{"compound": "monoclinic (P21/c) Hf0.5Zr0.5O2 with Ti on 12.5% of the cation sites", "system": "clamped to the polar phase's (111) plane at -2% biaxial strain, in its own lowest orientation, one quasi-random Hf14Zr14Ti4O64 cell", "method": "r²SCAN+rVV10", "remark": "the monoclinic phase is strongly distorted", "effective coordination number (ECN) of Ti": 5.4, "average bond length of Ti [Å]": 1.969, "effective coordination number (ECN) of Hf": 6.5, "average bond length of Hf [Å]": 2.109, "effective coordination number (ECN) of Zr": 6.2, "average bond length of Zr [Å]": 2.111}
{"compound": "Zr-alloyed RP Sr₅Ti₄O₁₃ (2 Ti → Zr per 2 f.u.)", "system": "lowest arrangement found, stress-free, space group Cc", "method": "r²SCAN+rVV10", "remark": "not checked against measurements", "ECN of Ti": 5.9, "max. Ti displacement from ideal site [Å]": 0.16, "average Zr bond length [Å]": 2.066, "shortest Zr–X bond (X = any bonded atom) [Å]": 2.045, "ECN of Zr": 5.9, "max. Zr displacement from ideal site [Å]": 0.02}
{"compound": "perovskite-phase BaTiO₃ with 1 gallium substituted for titanium and 1 hydrogen interstitial for every 8 formula units", "system": "lowest arrangement found, stress-free, space group P1", "method": "r²SCAN+rVV10", "remark": "not checked against measurements", "ECN of Ti": 5.2, "max. Ti displacement from ideal site [Å]": 0.21, "average Ga bond length [Å]": 2.021, "shortest Ga–X bond (X = any bonded atom) [Å]": 1.951, "ECN of Ga": 5.8, "max. Ga displacement from ideal site [Å]": 0.12}
{"compound": "layered hexagonal phase of Al₀.₆₇Sc₀.₃₃N containing zinc at 2.08% and titanium at 2.08% of the cation sites, constrained to stay flat", "system": "stress-free, one quasi-random Al30Sc16TiZnN48 cell", "method": "r²SCAN+rVV10", "effective coordination number (ECN) of Ti": 4.8, "average bond length of Ti [Å]": 1.996, "effective coordination number (ECN) of N": 4.5, "average bond length of N [Å]": 2.016}
{"compound": "titanium-doped ZrO₂ in the polar Pca2_1 phase, Ti on 12.5% of cation sites", "system": "clamped to the polar phase's (111) plane at +2% biaxial strain, in its own lowest orientation, one quasi-random Zr28Ti4O64 cell", "method": "r²SCAN+rVV10", "remark": "the best-oriented polar phase is strongly distorted", "effective coordination number (ECN) of Ti": 5.4, "average bond length of Ti [Å]": 1.966, "effective coordination number (ECN) of Zr": 6.3, "average bond length of Zr [Å]": 2.135, "effective coordination number (ECN) of O": 3.1, "average bond length of O [Å]": 2.109}